First-principles data

r²SCAN run on Hf3TiNi4Ge4 [P-43m], (110) surface, no spin finished: surface energy γ = 2.51 J/m2